Relaxed structures from a DFT study of these cases:
- Hf in place of one Mo atom 0.1 Å below the Mo/Si-terminated tetragonal MoSi2(110) surface
- Hf in place of one Mo atom 2.3 Å below the Mo/Si-terminated tetragonal MoSi2(110) surface
- Hf in place of one Mo atom 4.6 Å below the Mo/Si-terminated tetragonal MoSi2(110) surface

They can include metastable forms, forms that only their symmetry keeps from distorting, and reference structures, such as a clean host or a free molecule. Many lattices were held, and may come from another functional. Learned potentials proposed many of the starting structures, and made any amorphous part.

A slab (1 Hf, 17 Mo and 36 Si atoms), relaxed in rev-vdW-DF2 with the first 18 atoms held:
54
Lattice="7.8727 0 0 -3.9298 6.8142 0 0 0 24.9" pbc="T T F"
Si -0.647 1.121 5.5
Mo 1.969 1.136 5.5
Si 4.585 1.15 5.5
Mo -1.965 3.407 5.5
Si 0.651 3.421 5.5
Si 3.292 3.393 5.5
Si -3.283 5.693 5.5
Si -0.642 5.664 5.5
Mo 1.974 5.678 5.5
Mo 0 0 7.773
Si 2.616 0.014 7.773
Si -1.318 2.286 7.773
Si 1.322 2.257 7.773
Mo 3.938 2.271 7.773
Si -2.612 4.529 7.773
Mo 0.004 4.543 7.773
Si 2.62 4.557 7.773
Si 1.327 6.8 7.773
Si -0.648 1.125 10.048
Mo 1.97 1.136 10.038
Si 4.587 1.147 10.047
Mo -1.965 3.407 10.038
Si 0.652 3.418 10.048
Si 3.29 3.395 10.047
Si -3.281 5.69 10.048
Si -0.644 5.667 10.048
Mo 1.974 5.678 10.038
Mo 0.012 0.007 12.312
Si 2.621 0.011 12.32
Si 1.322 2.263 12.32
Mo 3.938 2.271 12.306
Si 6.555 2.279 12.32
Mo -0.007 4.536 12.312
Si 2.628 4.544 12.316
Si 5.256 4.532 12.32
Si 1.32 6.812 12.316
Mo 1.973 5.678 14.514
Mo 1.98 1.142 14.591
Si 7.219 1.121 14.598
Si 4.576 1.165 14.634
Si 0.658 3.421 14.599
Si 3.3 3.377 14.634
Mo 5.896 3.4 14.591
Si -0.639 5.67 14.599
Si 4.586 5.686 14.599
Mo 0.038 4.562 16.736
Mo 3.909 6.794 16.736
Si 2.599 4.593 16.764
Si 1.347 6.763 16.765
Si 1.241 2.215 16.887
Si -1.237 2.326 16.886
Si -2.535 4.578 16.887
Si -1.391 6.778 16.887
Hf 3.938 2.271 17.132

A slab (1 Hf, 17 Mo and 36 Si atoms), relaxed in rev-vdW-DF2 with the first 18 atoms held:
54
Lattice="7.8727 0 0 -3.9298 6.8142 0 0 0 24.9" pbc="T T F"
Si -0.647 1.121 5.5
Mo 1.969 1.136 5.5
Si 4.585 1.15 5.5
Mo -1.965 3.407 5.5
Si 0.651 3.421 5.5
Si 3.292 3.393 5.5
Si -3.283 5.693 5.5
Si -0.642 5.664 5.5
Mo 1.974 5.678 5.5
Mo 0 0 7.773
Si 2.616 0.014 7.773
Si -1.318 2.286 7.773
Si 1.322 2.257 7.773
Mo 3.938 2.271 7.773
Si -2.612 4.529 7.773
Mo 0.004 4.543 7.773
Si 2.62 4.557 7.773
Si 1.327 6.8 7.773
Mo 1.975 1.139 10.044
Si 4.589 1.147 10.049
Mo -1.965 3.407 10.032
Si 0.651 3.416 10.049
Si 3.291 3.398 10.049
Si -0.647 5.667 10.049
Mo 1.968 5.675 10.044
Si -0.649 1.124 10.052
Si -3.281 5.69 10.052
Mo 0 0 12.301
Si 2.619 0.008 12.326
Si -1.31 2.272 12.304
Si 1.319 2.263 12.326
Mo 3.948 2.277 12.316
Si -2.62 4.542 12.304
Mo -0.005 4.537 12.316
Si 2.624 4.551 12.326
Si 1.324 6.806 12.326
Si -0.633 1.098 14.622
Mo 1.977 1.14 14.57
Si 4.552 1.103 14.624
Si 0.708 3.426 14.623
Si 3.234 3.388 14.624
Si -3.297 5.717 14.622
Si -0.609 5.711 14.623
Mo 1.965 5.674 14.57
Hf -1.965 3.407 14.708
Mo 0 0 16.8
Mo 3.949 2.277 16.78
Mo -0.006 4.536 16.78
Si 2.604 0.032 16.891
Si 1.333 2.237 16.891
Si 2.611 4.576 16.891
Si 1.339 6.781 16.891
Si -1.306 2.264 17.109
Si -2.623 4.548 17.11

A slab (1 Hf, 17 Mo and 36 Si atoms), relaxed in rev-vdW-DF2 with the first 18 atoms held:
54
Lattice="7.8727 0 0 -3.9298 6.8142 0 0 0 24.9" pbc="T T F"
Si -0.647 1.121 5.5
Mo 1.969 1.136 5.5
Si 4.585 1.15 5.5
Mo -1.965 3.407 5.5
Si 0.651 3.421 5.5
Si 3.292 3.393 5.5
Si -3.283 5.693 5.5
Si -0.642 5.664 5.5
Mo 1.974 5.678 5.5
Mo 0 0 7.773
Si 2.616 0.014 7.773
Si -1.318 2.286 7.773
Si 1.322 2.257 7.773
Mo 3.938 2.271 7.773
Si -2.612 4.529 7.773
Mo 0.004 4.543 7.773
Si 2.62 4.557 7.773
Si 1.327 6.8 7.773
Mo 1.967 1.134 10.044
Si 4.595 1.132 10.01
Mo -1.962 3.409 10.044
Si 3.281 3.411 10.01
Mo 1.974 5.678 10.032
Si -0.648 1.123 10.062
Si 0.652 3.42 10.062
Si -3.282 5.691 10.062
Si -0.644 5.666 10.062
Mo 0.005 0.003 12.34
Si -1.269 2.286 12.35
Si 1.274 2.257 12.349
Mo 0 4.54 12.34
Si -2.587 4.571 12.349
Si -1.338 6.786 12.35
Hf 3.939 2.271 12.355
Si 2.611 4.574 12.35
Si 1.337 6.783 12.35
Mo 1.97 1.136 14.619
Mo -1.965 3.407 14.619
Mo 1.974 5.679 14.628
Si -0.646 1.12 14.651
Si 4.588 1.146 14.725
Si 0.65 3.423 14.652
Si 3.289 3.397 14.724
Si -3.285 5.695 14.652
Si -0.641 5.663 14.651
Mo 0.008 0.005 16.807
Mo -0.004 4.538 16.807
Si 2.606 0.031 16.927
Si 1.332 2.24 16.927
Si -1.327 2.303 16.927
Mo 3.938 2.271 16.867
Si -2.601 4.512 16.927
Si 2.606 4.583 16.93
Si 1.342 6.774 16.931
